Simulation summary

FePd7 in I4/mmm, neutral Fe-site vacancy (V(Fe)), Fe-rich growth conditions by r2SCAN -> defect formation energy 1.96 eV
CuGeAsSe in R3m, neutral Cu-site vacancy (V(Cu)), Cu-rich growth conditions by r2SCAN -> defect formation energy 0.36 eV
Cu2GaSe2S in Cc, neutral Cu-site vacancy (V(Cu)), Cu-rich growth conditions by r2SCAN -> defect formation energy 1.27 eV
Sc2Zr3N4 in C2/m, neutral N-site vacancy (V(N)), N-rich growth conditions by r2SCAN -> defect formation energy 4.38 eV
InMoO4 in Cmmm, neutral O-site vacancy (V(O)), O-rich growth conditions by r2SCAN -> defect formation energy 4.42 eV
Ga2TeSe2 in I4_1md, neutral Se-site vacancy (V(Se)), Se-rich growth conditions by r2SCAN -> defect formation energy 2.42 eV
Cu6InO8 in Fm-3m, neutral O-site vacancy (V(O)), O-rich growth conditions by r2SCAN -> defect formation energy 2.42 eV
Mg2Ge3O8 in P4_332, neutral O-site vacancy (V(O)), O-rich growth conditions by r2SCAN -> defect formation energy 4.77 eV
Sr3Pt2Ga in Cmcm, neutral Ga-site vacancy (V(Ga)), Ga-rich growth conditions by r2SCAN -> defect formation energy 1.22 eV
sinoite (disilicon dinitride oxide), neutral O-site vacancy (V(O)), O-rich growth conditions by r2SCAN -> defect formation energy 5.93 eV
La2Au6Sn in P-3m1, neutral Sn vacancy, Sn-rich by r2SCAN -> defect formation energy 1.32 eV
Hf5Ga2C3 in R-3m, neutral Ga-site vacancy (V(Ga)), Ga-rich growth conditions by r2SCAN -> defect formation energy 2.89 eV
BaGaBi2 in C2/c, neutral Ga-site vacancy (V(Ga)), Ga-rich growth conditions by r2SCAN+rVV10 -> defect formation energy 0.27 eV
BaMn(CO3)F2 in P6_3/m, neutral O-site vacancy (V(O)), O-rich growth conditions by r2SCAN+U -> defect formation energy 4.76 eV
GdMoO5 in P2_1/c, neutral Mo-site vacancy (V(Mo)), Mo-rich growth conditions by r2SCAN -> defect formation energy 11.53 eV
BaZn2O3 in Immm, neutral Zn vacancy, Zn-rich by r2SCAN+rVV10 -> defect formation energy 4.37 eV
KPrO2 in R-3m, neutral O vacancy, O-rich by r2SCAN -> defect formation energy 6.78 eV
cubic spinel zinc indate, neutral Zn-site vacancy (V(Zn)), Zn-rich growth conditions by r2SCAN -> defect formation energy 7.40 eV
KBaAu2Sb2 in P-3m1, neutral Au vacancy, Au-rich by r2SCAN -> defect formation energy 1.29 eV
HgCdTe2 in P-4m2, neutral Hg-site vacancy (V(Hg)), Hg-rich growth conditions by r2SCAN+rVV10 -> defect formation energy 1.49 eV
Hf3Zn3N in Fd-3m, neutral N-site vacancy (V(N)), N-rich growth conditions by r2SCAN -> defect formation energy 4.18 eV
Tb3Pt4Si4 in Immm, neutral Tb vacancy, Tb-rich by r2SCAN -> defect formation energy 4.38 eV
AgCd2GaSe4 in Cm, neutral Se-site vacancy (V(Se)), Se-rich growth conditions by r2SCAN+rVV10 -> defect formation energy 1.53 eV
BiOS in I4/mmm, neutral S-site vacancy (V(S)), S-rich growth conditions by r2SCAN+D4 -> defect formation energy 0.63 eV
CuHg2AlTe4 in Pmn2_1, neutral Hg-site vacancy (V(Hg)), Hg-rich growth conditions by r2SCAN+rVV10 -> defect formation energy 0.78 eV
LuTi7N8 in Fm-3m, neutral N-site vacancy (V(N)), N-rich growth conditions by r2SCAN -> defect formation energy 2.91 eV
clinopyroxene magnesium metagermanate, neutral O-site vacancy (V(O)), O-rich growth conditions by r2SCAN -> defect formation energy 3.73 eV
spinel ZnGa2O4 in Fd-3m, neutral O vacancy, O-rich by r2SCAN -> defect formation energy 5.36 eV
Y3CdN in Imma, neutral N-site vacancy (V(N)), N-rich growth conditions by r2SCAN -> defect formation energy 4.60 eV
CdInAsS in R3m, neutral In-site vacancy (V(In)), In-rich growth conditions by r2SCAN -> defect formation energy 4.12 eV
MgCd2Te3 in Cc, neutral Cd-site vacancy (V(Cd)), Cd-rich growth conditions by r2SCAN+rVV10 -> defect formation energy 3.17 eV
ScAl(BO3)2 in R-3, neutral O-site vacancy (V(O)), O-rich growth conditions by HSE06 -> defect formation energy 6.85 eV